| formula | system | method | remark | core-level Ru 3d5/2 binding energy (from the Fermi level, calibrated to one measured line) [eV] | core-level Ru 3d5/2 binding-energy shift (relative to the substrate's own line) [eV] |
|---|---|---|---|---|---|
| (2×2)-O/Ru(0001) (0.25 ML, hcp hollow) | surface Ru atom (bonded to 9 Ru, and to F of the adsorbate; 1.2 Å below the adsorbate-free surface's top heavy atom) beside reacted NF3 (split into FN (on Ru) and 2 × F (on Ru)), surface coverage 0.99 nm⁻² | RPBE ΔSCF on r2SCAN+rVV10 geometries | its lab check passed, but had no case like this; other products may be lower | 280.05 | 0.05 |